{"formula": "gas-phase oxygen transfer Ir(acac) + N2O → IrO(acac) + N2", "case": "acac: acetylacetonate", "xc": "transition-state theory with Eckart tunneling on ωB97M-V//ωB97X-D3(BJ)", "remark": "this method missed its lab check on rates; in ωB97M-V at 300 °C it's limited by collisions, so only an upper bound; needs a change of spin, so may be far slower; overstated, as the saddle lies below the reactants; strong spin-orbit coupling is left out", "log₁₀ reaction probability per collision (100 °C, singlet surface, high-pressure limit)": 0.0, "log₁₀ reaction probability per collision (200 °C, singlet surface, high-pressure limit)": 0.0, "log₁₀ reaction probability per collision (300 °C, singlet surface, high-pressure limit)": -0.1, "log₁₀ reaction probability per collision (400 °C, singlet surface, high-pressure limit)": -0.3}